DFT results

crystal	space group	case	functional	remark	result
Sr2ZrSnO6	I4/m	-	r2SCAN+rVV10	-	calculated band gap Eg 4.8 eV
monoclinic Cd2HfSiN4	Pc	-	SevenNet-0 (machine-learned potential)	-	bulk elastic modulus 131 GPa
monoclinic TaPtSe4	P2/m	-	rev-vdW-DF2	-	mean atomic volume 23 Å^3/atom
trigonal GaAl2P3	P3m1	-1.5% (11-20) biaxial strain	PET-OMAD-S (machine-learned potential)	-	E_strained − E_unstrained 4.693 meV/atom; mean biaxial stress (tension positive) -2.483 GPa
SnO	-	nanosheet	r²SCAN	-	conduction band minimum below the vacuum level 2.8 eV
hexagonal MoCrC2	P6_3/mmc	+1% (0001) biaxial strain	GGA-PBE	doubtful: the average over energy may be far from the value at the Fermi level itself, and can even change the other way	density of states within about 0.2 eV of the Fermi energy 0.324 states/eV per atom
K2SrH2Br2	P4/mmm	-	PBE+D3(BJ)	-	formation energy -1.2 eV atom⁻¹
monoclinic ordered Sn0.25Ge0.75Te	Cm	-1% (001) biaxial strain	GGA-PBEsol	doubtful: the gap is so narrow that the bands may be inverted	directionally averaged hole effective mass (harmonic mean) 0.133 m0
rhombohedral ordered Sn0.4Ge0.6	R-3m	-	GGA-PBE	-	unit-cell edge length a 4.334 Å; unit cell dimension c 53.09 Å; density ρ 5.253 g/cc; mean distance to the closest neighbouring atom 2.600 Å; smallest first-neighbour distance of tin 2.667 Å; longest Sn–neighbour distance in the first coordination sphere 2.880 Å
PtCu2	P-3m1	+0.5% biaxial strain in the (0001) plane	revPBE	-	mean atomic volume 14 Å^3/atom
monoclinic ordered ZnIn0.5Al1.5O4	Cm	under biaxial strain of -4.5% in the (010) plane, other dimensions fixed	SevenNet-0 (machine-learned potential)	-	E_strained − E_unstrained 59.04 meV/atom; mean biaxial stress (tension positive) -21.38 GPa
cubic Ni3Fe	Fm-3m	-	r2SCAN+rVV10	doubtful	density of states within about 0.2 eV of the Fermi energy 1.060 states/eV per atom; spin polarisation of the electronic states near the Fermi level -70.82 %
orthorhombic AgBiAsI	Pmc2_1	-	PET-OMAD-S (machine-learned potential)	doubtful: it relaxed to a cell whose proportions differ from the given one's by over 8%	mean atomic volume 29 Å^3/atom
monoclinic FeV2O3F6	C2	-	PBE+U	-	unit-cell edge length a 23.38 Å; unit-cell edge length b 5.208 Å; unit cell dimension c 5.337 Å; cell angle beta (conventional cell) 101.5 degrees
trigonal ordered Cd0.25Zn0.75Se0.25Te0.75	P3m1	4.5 GPa	MACE-MPA-0 (machine-learned potential)	-	mean atomic volume 28 Å^3/atom
Mg2YCAs	P4mm	-	r²SCAN	-	density ρ 3.985 g/cc; mean distance to the closest neighbouring atom 2.326 Å; unit-cell edge length a 4.215 Å; unit cell dimension c 5.264 Å; average As-site bond length (8 nearest neighbors) 2.965 Å
rhombohedral NbV2MoS6	R3	-	optB86b-vdW	-	calculated band gap Eg 0.0 eV
orthorhombic HAuO2	Pnnm	10 GPa	SCAN	doubtful: it includes the strain energy of another functional's geometry	ΔH relative to Pmn21 12.30 meV/atom
rhombohedral Dy2Fe14Al3	R-3m	-	GGA-PBE	-	formation energy -0.1 eV atom⁻¹
ordered Sn0.5Ge0.5HfO3	-	nanosheet, isotropic in-plane strain of +1.5%	r²SCAN	-	calculated band gap Eg 3.5 eV
hexagonal ordered In0.5Ga0.5S	P-6m2	2 GPa	PBE+D3(BJ)	-	unit-cell edge length a 3.684 Å; unit cell dimension c 15.39 Å; density ρ 4.563 g/cc; mean distance to the closest neighbouring atom 2.424 Å; smallest first-neighbour distance of sulfur 2.362 Å; longest S–neighbour distance in the first coordination sphere 2.485 Å
HfO2	Pca21	+2% biaxial strain in the (001) plane	GGA-PBE	-	longest Hf–neighbour distance in the first coordination sphere 2.373 Å; strain perpendicular to the (001) plane -0.967 %
orthorhombic WGeSi	Amm2	uniaxial [010] strain of +2%, laterally clamped	GGA-PBE	-	calculated band gap Eg 0.0 eV
Al2NCl	-	nanosheet, isotropic in-plane strain of +0.75%	HSE06+D3(BJ)	-	calculated band gap Eg 3.4 eV